First-principles data

We ran r2SCAN+rVV10 on a free-standing (111) slab of polar orthorhombic (Pca21) ZrO$_2$ with 5 cation layers (polar axis c, with 2 × (F⁻ added on the positive face and O replaced by F on the negative face) per 46 Å² cell) (remark: not checked against measurements) and found that its layer-averaged cation Bader charge (cation layer 1, numbered from the positive face of the polarisation) is 2.67 e, its layer-averaged cation Bader charge (cation layer 2, numbered from the positive face of the polarisation) is 2.68 e, its layer-averaged cation Bader charge (cation layer 3, numbered from the positive face of the polarisation) is 2.68 e, its layer-averaged cation Bader charge (cation layer 4, numbered from the positive face of the polarisation) is 2.68 e and its layer-averaged cation Bader charge (cation layer 5, numbered from the positive face of the polarisation) is 2.67 e.

When a freestanding (112)-oriented tetragonal HfO$_2$ (P42/nmc) thin film with a thickness of 5 cation layers (indexed on a 3.6 × 3.6 × 5.2 Å cell, bare, held to its symmetry) is calculated with r2SCAN+rVV10 (remark: not checked against measurements; keeps its phase only while its symmetry is held), the mean QTAIM charge of the cations in cation plane 1 from the surface (top and bottom averaged) is 2.60 e, the mean QTAIM charge of the cations in cation plane 2 from the surface (top and bottom averaged) is 2.66 e and the mean QTAIM charge of the cations in cation plane 3 from the surface (top and bottom averaged) is 2.69 e.

We ran r2SCAN+rVV10 on a freestanding (101)-oriented tetragonal Hf$_{0.5}$Zr$_{0.5}$O$_2$ (P42/nmc) thin film with a thickness of 5 cation layers (indexed on a 3.6 × 3.6 × 5.2 Å cell, Hf and Zr in alternate planes, with 1 HCl taken up on each face per 45 Å² cell) (remark: not checked against measurements) and found that its mean QTAIM charge of the cations in cation plane 1 from the surface (top and bottom averaged) is 2.66 e, its mean QTAIM charge of the cations in cation plane 2 from the surface (top and bottom averaged) is 2.68 e and its mean QTAIM charge of the cations in cation plane 3 from the surface (top and bottom averaged) is 2.68 e.